Computed values

ZnVSF₅(100) surface (P-1, #2), top layer a half-occupied layer of F, then a half-occupied layer of F, a half-occupied layer of V, a half-occupied layer of F, F, a half-occupied layer of F and S
functional: r2SCAN meta-GGA
tensile surface stress averaged over directions: 0.2 N/m

CaB₂C₂(001) surface (I4/mcm, #140), top layer a half-occupied layer of Ca, then B₂C₂
functional: r2SCAN meta-GGA
tensile surface stress averaged over directions: -0.5 N/m

BaAg₂Te₂(210) surface (Pnma, #62), top layer Te, then Te and Ba
functional: r2SCAN+rVV10
tensile surface stress averaged over directions: 0.1 N/m

manganese disilicide(101) surface (P4/mmm, #123), top layer Si, then Mn
functional: r2SCAN meta-GGA
tensile surface stress averaged over directions: -1.2 N/m